* CuGe2In2N5 in #36: r²SCAN calculated energy gap 0.00 eV
* α-Sr2CrO4 in I4/mmm: r²SCAN magnetic moment per atom 0.00 μ_B/atom